compound, symmetry, case, functional, result
HfZrCN, "P-6m2, #187", superlattice period 2 + 2, vdW-DF, density of states within about 0.4 eV of the Fermi level 0.292 states/eV per atom
Sc2AuCd, P4/mmm, -, r²SCAN, energy of formation -0.62 eV per atom